Computed values

compound  space group  system  functional  remark  result
hexagonal BaGa(BO$_{3}$)F$_{2}$  P6$_{3}$/m  -  r2SCAN meta-GGA  -  crystallographic density D$_{x}$ 5.08 g/cc; E$_{hull}$ (compound itself excluded from the hull) -17 meV per atom; atomisation energy per atom 5.72 eV per atom
tetragonal Ba$_{2}$CuO$_{2}$Cl$_{2}$  I4/mmm  -  r2SCAN+rVV10  -  B$_{0}$ 64 GPa
hexagonal Er$_{3}$CuGeS$_{7}$  P6$_{3}$  -  r2SCAN+rVV10  4f moments left out  net magnetic moment μ 0.0 μB per atom
orthorhombic CeIrZn$_{2}$  Cmcm  -  r2SCAN meta-GGA  -  ΔH$_{f}$ -0.6 eV per atom
rhombohedral ordered Cd$_{0.5}$Zn$_{0.5}$O  R-3m  -  r2SCAN meta-GGA  -  crystallographic density D$_{x}$ 7.70 g/cc; E$_{hull}$ (compound itself excluded from the hull) 92 meV per atom; atomisation energy per atom 3.41 eV per atom
eta6-Cu$_{5}$Sn$_{4}$  -  -  r2SCAN+rVV10  -  crystallographic density D$_{x}$ 8.49 g/cc; E$_{hull}$ (compound itself excluded from the hull) 15 meV per atom; atomisation energy per atom 3.83 eV per atom; electronic DOS g(E$_{F}$) 0.32 per eV per atom
monoclinic Sr$_{2}$PtAs$_{2}$  C2/m  (001) facet  the study of adsorption in HSE06+D4 (starting from r2SCAN's structures)  -  energy of adsorption of hydrogen from D4-corrected HSE06 -0.10 eV; energy of adsorption of sulfur from D4-corrected HSE06 -1.35 eV; hydrogen adsorption energy minus sulfur adsorption energy using HSE06 with the D4 dispersion correction 1.25 eV
monoclinic PtTe$_{5}$  P2/m  -  r2SCAN+rVV10  -  elongation of the equilibrium crystal shape 1.14; equilibrium morphology flatness 1.4; dominant facet family's share of the equilibrium crystal shape (ECS) area 40 %; Wulff-averaged surface energy 0.343 J/m2; E$_{f}$ of a 5 nm nanoparticle -0.088 eV per atom; ECS sphericity 0.87
orthorhombic VSe$_{5}$  Cmcm  -  r2SCAN+rVV10  -  maximum local magnetic moment 1.22 μ_B; μ$_{0M}$ 0.00 T; absolute DOS spin polarization at E$_{F}$ 0.00 %; energy gain of the FM state over the most stable alternative spin configuration -9 meV per magnetic atom
NdIn3Al8Sb12  #1  (100) surface  r2SCAN meta-GGA  -  surface energy 0.6 J/m2
cubic ordered Ga$_{0.25}$Al$_{0.75}$As  I-43m  -  r2SCAN meta-GGA  -  rigidity modulus 46 GPa; Young's modulus (Y) 114 GPa
YZrGa3  Cmcm  -  r2SCAN meta-GGA  -  ΔH$_{f}$ -0.7 eV per atom